Formula & Symmetry & System & Functional & Result \\
\hline
LiUN$_2$ & I4$_1$/amd & - & LDA & density of states within about 0.2 eV of the Fermi level 0.888 states/eV per atom; spin polarisation near the Fermi level 89.04 %; largest spin moment on one atom 0.785 μB \\
HfTaVC$_2$ & R3m & (11$\bar{2}$0) slab, 6.2 Å thin film & GGA-PBEsol & density of states within about 0.2 eV of the Fermi level 0.673 states/eV per atom \\
W$_7$Ag & Cmmm & (010) slab, 8.9 Å thin film & r²SCAN & density of states within about 0.2 eV of the Fermi level 0.692 states/eV per atom \\
WCoNi$_2$Si$_5$ & P3m1 & (11$\bar{2}$0) slab, 5.6 Å thin film & r²SCAN & density of states within about 0.2 eV of the Fermi level 0.534 states/eV per atom \\
Mn$_4$CuO$_8$ & C2/m & (100) slab, 3.8 Å thin film & r²SCAN & density of states within about 0.2 eV of the Fermi level 0.336 states/eV per atom; spin polarisation near the Fermi level 100 %; largest spin moment on one atom 3.419 μB \\
Sn$_4$PSe$_3$ & I4/mmm & - & EV93 & density of states within about 0.2 eV of the Fermi level 0.378 states/eV per atom \\
La$_4$PdZn & P4/mcc & (101) slab, 7.0 Å thin film & WC & density of states within about 0.2 eV of the Fermi level 1.333 states/eV per atom \\
Mg$_2$Ir$_3$Zn$_6$ & - & (100)-oriented slab, around 9 Å in thickness, indices relative to the ordered structure's axes, outermost Mg exchanged for Ca & r²SCAN & density of states within about 0.2 eV of the Fermi level 0.509 states/eV per atom \\
RhNi$_4$Cu$_4$ & I4/mmm & (001) slab, 7.0 Å thin film & HSE & density of states within about 0.2 eV of the Fermi level 0.185 states/eV per atom; largest spin moment on one atom 0.951 μB \\
Y$_2$PdAs$_2$ & P6$_3$mc & - & HSE & density of states within about 0.2 eV of the Fermi level 0.137 states/eV per atom \\
ScZrRuAg & P4mm & (110) surface, 4.5 Å film & GGA-PBEsol & density of states within about 0.2 eV of the Fermi level 0.727 states/eV per atom \\
TaRh3 & P63/mmc & (0001) surface, 11.0 Å film & r²SCAN & density of states within about 0.2 eV of the Fermi level 1.140 states/eV per atom \\